Calculated properties

substitutional Nb at the Si site 1.4 Å below the Si-terminated (011) surface of MnP-type RhSi, lattice parameters b < a < c by rev-vdW-DF2 (remark: this method missed its lab check on pure metals; a whole plane shifted sideways, so it may depend on the slab's size) → substitution energy (Nb taken from solid Nb, Si returned to solid Si) 2.03 eV
Pca2₁ ZrO2 with 3.12% Al on cation sites and 1.56% H on anion sites, fully relaxed (zero stress), one Zr31AlO63H SQS realization, single ferroelectric domain, Voigt axes 1 ∥ long lattice vector and 3 ∥ P counted from fluorite by r2SCAN+rVV10 (remark: not checked against measurements) → elastic constant C11 361 GPa, elastic constant C22 379 GPa, elastic constant C33 366 GPa, elastic constant C23 124 GPa, elastic constant C13 107 GPa, elastic constant C12 140 GPa
surface reaction MoOCl3_ads → MoCl3_ads + O_ads on Mo(110) with 10.7 × 10¹⁴ cm⁻² of preadsorbed CO, 1.12 nm² surface supercell by RPBE//rev-vdW-DF2 (remark: the saddle has no imaginary mode on a rigid slab; an earlier saddle may be higher) → energy of the transition state relative to the gas-phase reactant 2.89 eV, energy of the transition state less that on the clean surface, both relative to the gas 5.61 eV
ruthenocene on clean Rh(111), coverage 1.01 per nm², reacted: split into RuC5H5 (on Rh) and C5H5 (on Rh), 5 Ru-C bonds opened by vdW-DF2 (remark: the same calculation in r2SCAN+rVV10 missed its lab check; other products may be lower) → reactive adsorption energy from the gas (negative if exothermic) -1.74 eV
SiO2 (amorphous, surface OH: 4.1 nm⁻²), band of the O-H stretch of hydrogen-bonded OH bonded to Si (the lower in wavenumber of 2 such; one mode per cell) at the reacting site after the step O-H* + O-Hf(OH)3* → (O)2Hf(OH)2* + H2O (earlier: HfCl4 binds at O-H and loses Cl as HCl, then H2O replaces the grafted group's Cl with OH, releasing HCl (three times)), 1.5 nm² supercell by rev-vdW-DF2 (remark: not checked against measurements; one small patch, and a learned potential made the glass; the product may have lower forms) → infrared intensity (per cell, field normal to the surface) 300 km/mol
rhombohedral LAO [R-3c], indium interstitial migration, path: the lowest for long-range travel within one plane, charge +1 by r2SCAN meta-GGA (remark: rough, as the host's stress is far from linear; depends on the cell's size; a rival form or path lies close; not checked against measurements) → migration volume (positive if pressure raises the barrier) 6.1 Å³, slope of the migration barrier with tensile biaxial strain in the (001) plane -255 meV/%, slope of the migration barrier with tensile strain under uniaxial stress along [100] (minimum over orientations) -318 meV/%, slope of the migration barrier with tensile strain under uniaxial stress along [100] (maximum over orientations) 79 meV/%
reactant complex of the gas-phase abstraction Sc(Me-amd)Cp2 + H → Sc(CH3NC(CH3)NCH2)Cp2 + H2, doublet; Me-amd: N,N'-dimethylacetamidinate by PW6B95-D3(BJ)//ωB97X-D3(BJ) (remark: not checked against measurements) → enthalpy at 298 K relative to the separated reactants 0.2 kJ/mol
Σ5 (001) coincidence-site-lattice twist boundary decorated with carbon in body-centred cubic tungsten, interstitial solute, 1.99×10¹⁴ atoms/cm² by r2SCAN + Landauer transport (remark: this method missed its lab check on pure metals' clean boundaries; may not be converged) → specific resistance added to the clean boundary's -0.030 fΩ m², specific resistance 1.99 fΩ m², mean electron reflection probability 63.7 %, Landauer conductance per area 0.3209 ×10¹⁵ S/m²
monoclinic ZrO2 [P21/c], Ag on Zr's site, net spin 1 μB at charge 0 and 0 μB at charge -1 by HISS (remark: one charge is never the lowest (negative U); the same atoms are lower as another defect) → mass-weighted displacement ΔQ between the charge states (0/-1) 2.84 amu^½ Å, largest displacement of an atom between the charge states (0/-1) 0.19 Å
TiSi2 [Cmcm], Cl migration by the interstitial mechanism, on the way Cl takes a site of Si and pushes that atom out, in the fastest direction, along [001], under 1 bar of Cl2, as if the solution stayed dilute and no compound formed by r2SCAN+rVV10 + harmonic transition-state theory on rescaled r2SCAN geometries and vibrations (remark: not checked against measurements; one hop wasn't confirmed by a DFT saddle, so a barrier may be higher; reaching this path from the most stable site may cost more) → log10 of the permeability in atoms/(m s) (100 °C) -74.6, log10 of the permeability in atoms/(m s) (400 °C) -33.4, log10 of the permeability in atoms/(m s) (800 °C) -14.2
amorphous 1:4:1 indium-gallium-zinc oxide, O atom (bonded to 3 Ga; 2.62 Å from the defect) at interstitial H (charge +1; as a hydroxyl; nearest metals Ga at 2.4 Å, Ga at 2.4 Å, Ga at 2.7 Å, In at 3.1 Å and Ga at 3.1 Å) by LAK on r2SCAN geometries (remark: such values missed their lab check; a learned potential made the glass) → quadrupole coupling C_Q of ¹⁷O 4.18 MHz
cleavage of the Si–H bond in Si(SiH3)3-H (Si cluster model) by aqueous OH⁻, plus 2 explicit H2O, etchant conc. 1 M, proceeding associatively by LC-ωPBE-D3(BJ)/SMD//B3LYP-D4 (remark: this method missed its lab check; in ωB97M-V/SMD it lies below a neighboring minimum, so is no barrier from that side) → Gibbs energy of the third transition state relative to the separated reactants (H transfer, 25 °C) 54.1 kJ/mol
the reaction Al(CH3)3* → Al(CH3)2* + CH3* on Al/Sc-terminated Al3Sc(111) precovered with 10.3 Sc per nm², 1.16 nm² cell by r2SCAN+rVV10//rev-vdW-DF2 (remark: the same calculation in rev-vdW-DF2 missed its lab check on clean surfaces' barriers; may include the slab's own magnetism; the barrier may be too high, as the path starts above the reactants' lowest state) → reverse activation barrier from the separately adsorbed products 0.75 eV
transition state for oxygen diffusion into ferromagnetic cobalt(0001), O overlayer of 4.2 nm⁻² (2/cell), least-bound adatom between its lowest-energy sites at depth ≤ 2.15 Å and at 2.15–4.3 Å, the rest remaining on the surface by rev-vdW-DF2 → largest displacement of a host atom (in the cell, from all its O atoms together) 0.32 Å, strain energy of the host lattice (in the cell, from all its O atoms together) 1.88 eV
the aqueous cleavage of the Si-O bond of Si(NH2)3-OSiH3 (a cluster model of silicon oxynitride) by H2F3⁻, 3 further explicit waters, etchant at 1 mol/L, associative path by ωB97M-V/C-PCM//B3LYP-D4 (remark: this method missed its lab check) → Gibbs energy of the third intermediate relative to the separated reactants (adduct, 25 °C) -33.3 kJ/mol, Gibbs energy of the fourth transition state relative to the separated reactants (Si-O breaks and H transfer, 25 °C) 12.7 kJ/mol, Gibbs energy of the product complex relative to the separated reactants (25 °C) -24.8 kJ/mol
Ti substituting for Al at the coincidence interface of NiAl(110) with two sheets of graphene, one solute atom per 1.04 nm², matched at 9:20 surface cells, rotated by 30°, graphene strained by 0.8% and -1.2% by RPBE+D4 (remark: the same calculation in r2SCAN missed its lab check; an idealized interface, with no sites tried inside the graphene) → Rice-Wang change in the work of separation per solute atom (negative if embrittling) (solute on the NiAl fracture surface) 0.02 eV
HfO2 (polar orthorhombic Pca2₁) doped with Mg on 6.25% of the cation sublattice and charge-balanced by vacancies on 3.12% of O sites, (111) film with ε_xx = ε_yy = +2% in the film plane, one Hf30Mg2O62 SQS supercell, homogeneous reversal via space group Pbcm, O atoms traversing the cation planes by DFT-LDA (remark: the same calculation in r2SCAN+rVV10 missed its lab check; real films switch at far lower fields) → intrinsic coercive field from the path's steepest slope (forward) 23.7 MV/cm, intrinsic coercive field from the path's steepest slope (backward) 17.7 MV/cm
bare Ru(0001), ordered monolayer of the carboxylic acid C7H5F9O2 (R-COOH → RCOO* + ½ H2, R = 1H,1H,2H,2H-perfluorohexyl), 2.65 molecules per nm², 1 per cell by rev-vdW-DF2 (remark: not checked against measurements) → reaction energy per molecule (from the uncoated surface and the gas, negative if favourable) -1.70 eV, reaction energy per area (from the uncoated surface and the gas, negative if favourable) -4.5 eV/nm², work function of the uncoated surface 5.35 eV
MoSi2 [I4/mmm], cleavage through a sheet of As on Si sites in the (001) plane, C11b structure, 2.44 As per nm² or 1 per 4 primitive cells of the plane, neutral cell, cut between atomic planes 1.33 Å apart, with Si outermost on both sides by PBEsol on rescaled r2SCAN geometries (remark: not checked against measurements) → change in the rigid work of separation per As atom (from the pure crystal's) -1.47 eV, peak traction (in rigid separation, estimated at r2SCAN's peak opening) 33.3 GPa, relative change in the peak traction (from the pure crystal's, estimated at r2SCAN's peak opening) -7.1 %
GaSb (F-43m) with Be replacing 3.12% of the Ga atoms (5.5×10²⁰ cm⁻³), neutral dopants in a periodic supercell, lattice constants fixed at the undoped r2SCAN+rVV10 values, without SOC by LAK on r2SCAN geometries (remark: not checked against measurements) → Fermi level below the valence band edge (undoped host with as many holes in jellium) 0.254 eV
alpha-quartz GeO2 [P3121], Ti on Ge's site, charge +1, spin 1/2, about C1 symmetry, nucleus: Ge with 4 O at 1.73 to 1.75 Å, 3.64 Å from the atom with the most spin by HSE06 hybrid DFT (remark: a lower, rearranged state exists) → quadrupole coupling eQVzz/h of ⁷³Ge -17.4 MHz, field-gradient asymmetry η 0.34, net spin on the atom (in its Voronoi cell) -0.001 electrons, net p spin on the atom (in its PAW sphere) -0.001 electrons
second intermediate species formed as HCl splits the aluminum–phosphorus bond of Al(OH)2(H2O)-PH2 (a cluster mimicking AlP) in aqueous solution, 3 further explicit waters, etchant at 1 mol/L, its parts already together, a path on which the metal first binds the new group; at this point: with the bond whole and a new group other than water on the metal by B3LYP-D4/C-PCM → Al-P distance (bond to the leaving group) 2.699 Å, Al-Cl distance (new bond) 2.230 Å, angle between the new bond and the bond to the leaving group 86 degrees
cubic palladium (Pd) [Fm-3m], under uniaxial tension along [100], all other stress components relaxed by r2SCAN meta-GGA (remark: a lower, probably false magnetic state was set aside; past the first instability in r2SCAN) → distance between the Pd-Pd neighbours that the load stretches most (at 37.5% tensile strain) 3.245 Å, distance between the Pd-Pd neighbours that the load stretches most (at 40% tensile strain) 3.284 Å, distance between the Pd-Pd neighbours that the load stretches most (at 42.5% tensile strain) 3.324 Å, distance between the Pd-Pd neighbours that the load stretches most (at 45% tensile strain) 3.364 Å
amorphous Ga-Zn-O with Ga:Zn = 2:1, O atom (bonded to 2 Ga and 1 Zn at 1.83 to 1.99 Å) (the higher in coupling of 2 such), no defects, quench #4 by HSE06 on r2SCAN geometries (remark: such values missed their lab check; a learned potential made the glass) → quadrupole coupling C_Q of ¹⁷O 5.74 MHz
hexagonal titanium silicocarbide (Ti3SiC2) [P63/mmc], palladium diffusion via vacancies, on the Si sublattice, in a pair with one Si vacancy by r2SCAN meta-GGA (remark: this method missed its lab check) → activation energy of diffusion at a fixed vacancy concentration 0.73 eV
a shorted capacitor of polar (Pca21) Hf0.5Zr0.5O2 (111) between Ir(111) electrodes, 6 cation planes thick, ordered alloy, fcc Ir strained to fit the film, abrupt single-domain model, polarization counted from cubic fluorite, with 1/2 F added for each outermost cation at its top interface, polarized toward the top interface by PBEsol on r2SCAN+rVV10 geometries (remark: not checked against measurements; includes any change in the interface's reconstruction) → energy change from the stoichiometric interface (relative to F2 at 0 K, uncorrected) -3.01 eV per F added
an extra Mo atom in amorphous Ta3N5, charge +6, mean over cells by HSE06 on r2SCAN geometries (remark: not checked against measurements; a learned potential made the glass; a lower path may be missing) → barrier to migrate 10 Å from its lowest site 5.69 eV
isolated Ti atom adsorbed on 1L-WS2 at +1.5% biaxial strain by transition-state theory on rev-vdW-DF2 with r2SCAN+rVV10's prefactor (remark: the same calculation in r2SCAN+rVV10 missed its lab check on barriers; a closer site of lower spin may have been missed) → rate per path of hopping in the easiest direction (25 °C) 820 s⁻¹, rate per path of hopping in the easiest direction (100 °C) 93000 s⁻¹, rate per path of hopping in the easiest direction (250 °C) 2e+07 s⁻¹, rate per path of hopping in the easiest direction (400 °C) 4.1e+08 s⁻¹
cubic gallium(III) arsenide (GaAs) [F-43m], Si_Ga at the Ga core of the vacancy-type Frank partial dislocation, b = 1/3⟨111⟩, line direction ⟨110⟩, stacking fault on (111), lowest-energy core structure found, one defect per 16.0 Å of dislocation line by dielectric-dependent r2SCAN hybrid on r2SCAN geometries (remark: the same calculation in r2SCAN missed its lab check in Si; includes the potential of a charged line, which depends on the cell) → binding energy to the dislocation (positive if they attract, charge +1) 0.56 eV
amorphous In-Ga-Zn oxide (In:Ga:Zn = 3:2:1), O atom (bonded to 1 In, 1 Ga and 1 Zn; 3.05 Å from the defect) at an O vacancy holding two H (charge +2; as one H on metal and a hydroxyl; the missing O was bonded to 2 In, 1 Ga and 1 Zn; nearest metals Zn at 1.8 Å, Ga at 1.9 Å, In at 2.8 Å, In at 2.8 Å and In at 3.2 Å) by r2SCAN meta-GGA (remark: not checked against measurements; a learned potential made the glass; without the cell's charged background, about 0.2 eV higher per unit of positive charge; with the core hole its sign may differ) → initial-state O 1s binding-energy shift (relative to its element's mean in the defect-free film) 0.01 eV, initial-state O 1s binding-energy shift (relative to the same atom without the defect) 0.19 eV
HZO (HfZrO4) [Pc], sulfur at the oxygen position, polar orthorhombic phase, Hf and Zr in alternate (001) planes, charge +3, spin 1/2, on the O site with 2 Hf and 1 Zr at a mean 2.11 Å, about C1 symmetry, nucleus: O with 2 Hf at 2.11 to 2.43 Å and 2 Zr at 2.24 to 2.27 Å, 2.54 Å from the atom with the most spin by HSE06 hybrid DFT (remark: this charge is never the stable one) → principal ¹⁷O hyperfine value (smallest in size) -3.94 MHz, principal ¹⁷O hyperfine value (middle in size) -4.19 MHz, principal ¹⁷O hyperfine value (largest in size) -16.4 MHz, core-polarization part of the isotropic ¹⁷O hyperfine coupling 3.04 MHz
WOF4* dissociation into WOF3* and F* on the Si-terminated (112) surface of tetragonal WSi2 with 7.2 preadsorbed H atoms per nm², 1.24 nm² surface supercell by harmonic transition-state theory on rev-vdW-DF2 (remark: this method missed its lab check on clean surfaces' barriers; the barrier may be too high, as the path starts above the reactants' lowest state; the layer rearranges into a higher form than its reference, and a lower one may exist; may be too fast, as any rise to the separated fragments isn't counted) → log10 of the forward rate constant in s⁻¹ (200 °C) 5.5, log10 of the forward rate constant in s⁻¹ (300 °C) 6.7, log10 of the forward rate constant in s⁻¹ (400 °C) 7.5